First-principles data

## O-site N with added H close to the a-Al2O3/a-In3GaZn2O8 interface, 0.1 Å into the a-In3GaZn2O8 from interface 1
DFT-HSE06 results
remark: one site in one model
net spin moment (charge state 0): 0.00 μB

## alpha-quartz GeO2 (space group P3121), interstitial H next to interstitial H, charge +1, spin 1/2, about C1 symmetry, nucleus: Ge with 4 O at 1.74 to 2.19 Å, with the most spin
r²SCAN on HSE06 geometries results
remark: this charge is never the stable one; the isotropic part lacks core polarization
isotropic ⁷³Ge hyperfine coupling a: -868 MHz
axial ⁷³Ge hyperfine coupling b (A∥ = a + 2b): -13.9 MHz

## amorphous form of In2O3, O atom (neighbours In at 2.07 Å (which has 5 O), In at 2.12 Å (6 O), In at 2.20 Å (5 O); 2.66 Å from the defect) at interstitial H (charge -1; as H on metal; nearest metals In at 1.8 Å, In at 2.0 Å, In at 2.9 Å, In at 3.1 Å and In at 3.1 Å)
LAK on r²SCAN geometries results
remark: such values missed their lab check; a learned potential made the glass; usually not the lowest form at this charge; includes a lasting rearrangement of the glass; the sign means little, as η is near 1
quadrupole coupling C_Q of ¹⁷O: 2.65 MHz
field-gradient asymmetry η: 0.99

## rock-salt magnesium oxide, Hf incorporated on the Mg sublattice, 1 × 10²⁰ cm⁻³ defects in the +1 charge state, 1 unpaired electron each, excluding scattering by free carriers
r²SCAN + T-matrix and Boltzmann transport results
remark: this method missed its lab check on dopants that give free carriers; the defect's scattering is probably a little low; leaves out scattering by the defect's spin or reorientation
mean phonon-defect scattering rate from the force-constant change alone (2 THz): 1.5 ns⁻¹
mean phonon-defect scattering rate from the force-constant change alone (3 THz): 9.7 ns⁻¹
mean phonon-defect scattering rate from the force-constant change alone (4 THz): 37 ns⁻¹
mean phonon-defect scattering rate from the force-constant change alone (6 THz): 68 ns⁻¹
mean phonon-defect scattering rate from the force-constant change alone (8 THz): 75 ns⁻¹
mean phonon-defect scattering rate from the force-constant change alone (12 THz): 160 ns⁻¹